DFT results

rhombohedral Sc$_{2}$MoAl$_{3}$ [No. 166], Hf atom occupying a Sc lattice site, sublattice concentration 1/16 | r2SCAN meta-GGA | lattice constant a 5.348 angstrom | c lattice constant 13.08 angstrom | doped-site bond distance d$_{avg}$, averaged over the 16 nearest neighbours 3.153 angstrom | volume change per atom -0.262 %
HfTi15Zn8N8 [P3m1] | r2SCAN meta-GGA | lattice constant a 6.038 angstrom | c lattice constant 13.34 angstrom
SrLu2O4 [Fddd], Ba substituting for Sr, 1 in 4 | r2SCAN meta-GGA | lattice constant a 9.658 angstrom | b-axis lattice constant 9.658 angstrom | c lattice constant 9.696 angstrom | doped-site bond distance d$_{avg}$, averaged over the 4 nearest neighbours 2.465 angstrom | volume change per atom 1.256 %
Ru2Ge3 [P-4c2], Mg substituting for Ru (site 1 of 3), 1 in 16 | r2SCAN meta-GGA | lattice constant a 5.776 angstrom | c lattice constant 9.271 angstrom | doped-site bond distance d$_{avg}$, averaged over the 6 nearest neighbours 2.603 angstrom | volume change per atom 1.338 %
monoclinic Y$_{4}$GaTeSe$_{2}$ [No. 10], Sn atom occupying a Ga lattice site, sublattice concentration 1/4 | r2SCAN meta-GGA | lattice constant a 7.246 angstrom | b-axis lattice constant 4.188 angstrom | c lattice constant 7.343 angstrom | doped-site bond distance d$_{avg}$, averaged over the 6 nearest neighbours 3.006 angstrom | volume change per atom 1.066 %
trigonal IrSn [No. 164], Ru atom occupying an Ir lattice site, sublattice concentration 1/18 | r2SCAN meta-GGA | lattice constant a 3.979 angstrom | c lattice constant 5.657 angstrom | doped-site bond distance d$_{avg}$, averaged over the 8 nearest neighbours 2.736 angstrom | volume change per atom -0.129 %
CdIn2GeAs4 [I-42m], Sb substituting for Ge, 1 in 4 | r2SCAN meta-GGA | lattice constant a 6.089 angstrom | c lattice constant 11.87 angstrom | doped-site bond distance d$_{avg}$, averaged over the 4 nearest neighbours 2.673 angstrom | volume change per atom 2.362 %
NbMoAg2Al4 [Pmm2, orthorhombic], substitutional Pd impurity at the Ag site (next to 2 Ag, 6 Al, 2 Mo and 2 Nb), 1 out of 8 | r2SCAN meta-GGA | lattice constant a 3.869 angstrom | b-axis lattice constant 3.939 angstrom | c lattice constant 8.409 angstrom | doped-site bond distance d$_{avg}$, averaged over the 12 nearest neighbours 2.804 angstrom | volume change per atom -0.717 %
Ba7BiSb2O2 [I4/mmm] | r2SCAN meta-GGA | lattice constant a 5.349 angstrom | c lattice constant 29.30 angstrom
monoclinic BaAu$_{8}$Cu$_{4}$ [No. 12] | r2SCAN meta-GGA | lattice constant a 10.65 angstrom | b-axis lattice constant 9.206 angstrom | c lattice constant 5.348 angstrom
triclinic In$_{2}$Ga$_{5}$As$_{2}$Sb$_{5}$ [No. 1], Sn atom occupying a Ga lattice site (site 2 of 5), sublattice concentration 1/10 | r2SCAN meta-GGA | lattice constant a 4.402 angstrom | b-axis lattice constant 9.698 angstrom | c lattice constant 10.64 angstrom | doped-site bond distance d$_{avg}$, averaged over the 4 nearest neighbours 2.751 angstrom | volume change per atom 2.326 %
trigonal Ta$_{3}$Nb$_{5}$N$_{8}$ [No. 156], O atom occupying a N lattice site (site 6 of 8), 12.5% O substitution | r2SCAN meta-GGA | lattice constant a 2.942 angstrom | c lattice constant 23.28 angstrom | doped-site bond distance d$_{avg}$, averaged over the 6 nearest neighbours 2.308 angstrom | volume change per atom 0.592 %
CaYPS [R3m] | HSE06 hybrid DFT | lattice constant a 4.028 angstrom | c lattice constant 19.87 angstrom | mass density 3.426 g/cm³ | mean NN distance 2.818 angstrom | average nearest-neighbor distance around P (CN = 6) 2.822 angstrom
Ag2SeO3 [P21/c], Sb substituting for Se, 1 in 8 | HSE06 hybrid DFT | lattice constant a 4.864 angstrom | b-axis lattice constant 10.59 angstrom | c lattice constant 7.217 angstrom | doped-site bond distance d$_{avg}$, averaged over the 3 nearest neighbours 1.970 angstrom | volume change per atom -0.202 %
rhombohedral Sc$_{2}$BiSe [No. 166] | r2SCAN meta-GGA | lattice constant a 4.027 angstrom | c lattice constant 20.12 angstrom | mass density 6.661 g/cm³ | mean NN distance 2.823 angstrom | closest atom–atom distance 2.775 angstrom
tetragonal Cs$_{2}$NbSeCl$_{5}$ [No. 107], Br atom occupying a Se lattice site, sublattice concentration 1/4 | r2SCAN meta-GGA | lattice constant a 7.415 angstrom | c lattice constant 10.53 angstrom | average distance from the dopant site to its nearest neighbor 2.622 angstrom | volume change per atom 0.160 %
hcp Fe [P63/mmc], Mo substituting for Fe, 1 in 36 | r2SCAN meta-GGA (remark: doubtful) | lattice constant a 2.532 angstrom | c lattice constant 4.404 angstrom | volume change per atom 24.02 %
hexagonal TiCrC [No. 189], P atom occupying a C lattice site (9-fold site), sublattice concentration 1/9 | GGA-PBEsol | lattice constant a 5.915 angstrom | c lattice constant 3.012 angstrom | doped-site bond distance d$_{avg}$, averaged over the 9 nearest neighbours 2.404 angstrom | volume change per atom 2.837 %
M-type LuTaO4 [C2/c], Nb substituting for Lu, 1 in 4 | HSE06 hybrid DFT | lattice constant a 6.884 angstrom | b-axis lattice constant 10.76 angstrom | c lattice constant 5.015 angstrom | doped-site bond distance d$_{avg}$, averaged over the 8 nearest neighbours 2.285 angstrom | volume change per atom -1.967 %
orthorhombic Sr$_{2}$GeTe$_{4}$ [No. 40] | HSE06 hybrid DFT | lattice constant a 11.21 angstrom | b-axis lattice constant 11.40 angstrom | c lattice constant 7.959 angstrom
TiPt4S3Se7 [Cm] | r²SCAN+D3(BJ) | lattice constant a 12.62 angstrom | b-axis lattice constant 3.628 angstrom | c lattice constant 13.59 angstrom | angle β between the conventional lattice vectors a and c 95.42 deg
cubic Sc$_{2}$Ir$_{6}$B [No. 225], Y atom occupying a Sc lattice site, sublattice concentration 1/8 | r2SCAN meta-GGA | lattice constant a 8.036 angstrom | doped-site bond distance d$_{avg}$, averaged over the 12 nearest neighbours 2.885 angstrom | volume change per atom 0.926 %
chalcopyrite ZnSnAs2 [I-42d], Pt substituting for Zn, 1 in 8 | r2SCAN meta-GGA | lattice constant a 5.863 angstrom | c lattice constant 11.79 angstrom | doped-site bond distance d$_{avg}$, averaged over the 4 nearest neighbours 2.414 angstrom | volume change per atom 0.114 %
Mn5Si3-type Zr$_{5}$Si$_{3}$, Ta atom occupying a Zr lattice site (8-fold site), sublattice concentration 1/20 | r2SCAN meta-GGA | lattice constant a 7.970 angstrom | c lattice constant 5.552 angstrom | doped-site bond distance d$_{avg}$, averaged over the 8 nearest neighbours 2.772 angstrom | volume change per atom -0.988 %
monoclinic Ga$_{4}$Al$_{4}$AsSb$_{7}$ [No. 8], Sn atom occupying an Al lattice site (site 4 of 4), sublattice concentration 1/12 | r2SCAN meta-GGA | lattice constant a 14.34 angstrom | b-axis lattice constant 4.351 angstrom | c lattice constant 14.96 angstrom | doped-site bond distance d$_{avg}$, averaged over the 4 nearest neighbours 2.794 angstrom | volume change per atom 1.370 %
rhombohedral Ba$_{6}$PtAu$_{2}$Zn [No. 146] | r2SCAN meta-GGA | lattice constant a 8.168 angstrom | c lattice constant 22.07 angstrom
monoclinic TiNb$_{2}$C$_{2}$ [No. 15], P atom occupying a C lattice site, sublattice concentration 1/12 | r2SCAN meta-GGA | lattice constant a 5.449 angstrom | b-axis lattice constant 9.467 angstrom | c lattice constant 5.447 angstrom | doped-site bond distance d$_{avg}$, averaged over the 6 nearest neighbours 2.346 angstrom | volume change per atom 2.935 %
cubic Ti$_{2}$Ir$_{6}$B [No. 225], vanadium atom occupying a Ti lattice site, sublattice concentration 1/8 | r2SCAN meta-GGA | lattice constant a 7.891 angstrom | doped-site bond distance d$_{avg}$, averaged over the 12 nearest neighbours 2.768 angstrom | volume change per atom -0.280 %
tetragonal Mn$_{2}$AlSi [No. 123], Ga atom occupying a Si lattice site, sublattice concentration 1/8 | GGA-PBEsol | lattice constant a 2.879 angstrom | c lattice constant 5.607 angstrom | doped-site bond distance d$_{avg}$, averaged over the 8 nearest neighbours 2.440 angstrom | volume change per atom 0.850 %
monoclinic Ag$_{2}$HgGeS$_{2}$Se$_{2}$ [No. 5], Al atom occupying a Hg lattice site, sublattice concentration 1/4 | r2SCAN meta-GGA | lattice constant a 13.29 angstrom | b-axis lattice constant 5.683 angstrom | c lattice constant 5.713 angstrom | doped-site bond distance d$_{avg}$, averaged over the 4 nearest neighbours 2.370 angstrom | volume change per atom -0.864 %
tetragonal Zr$_{4}$AlAs [No. 124] | r2SCAN meta-GGA | lattice constant a 6.659 angstrom | c lattice constant 5.499 angstrom
Au4InSb [P2/c], Cd substituting for Au (site 1 of 2), 1 in 16 | GGA-PBEsol | lattice constant a 7.102 angstrom | b-axis lattice constant 6.525 angstrom | c lattice constant 5.565 angstrom | doped-site bond distance d$_{avg}$, averaged over the 9 nearest neighbours 2.956 angstrom | volume change per atom 0.779 %